Simulation summary

compound, space group, functional, r²SCAN-calculated overall uniaxial share of spin polarisation at the conduction band edge [%], valence-band-edge valley splitting calculated with r²SCAN [meV]
half-Heusler ScPdSb, -, r2SCAN with spin-orbit coupling, 33, 0.000
Zn3SiSb2Te2, P-4m2, r2SCAN with spin-orbit coupling, 50, 0.000